DFT results

At the LAK on r²SCAN geometries level, an O atom (of a hydroxyl; neighbours Ga at 1.85 Å (which has 4 O), In at 2.22 Å (5 O); H at 0.983 Å; 0.98 Å from the defect) at interstitial H (charge -1; as a hydroxyl; nearest metals Ga at 2.3 Å, In at 2.6 Å, Zn at 3.0 Å, Ga at 3.1 Å and In at 3.1 Å) in amorphous InGaZnO4 of low density (4.75 g/cm³) (remark: such values missed their lab check; a learned potential made the glass; metals trap two of the electrons, and in HSE06 such forms are almost never as stable as charge +1; the sign means little, as η is near 1) shows a C_Q(¹⁷O) of 6.15 MHz and an EFG asymmetry parameter η of 0.93.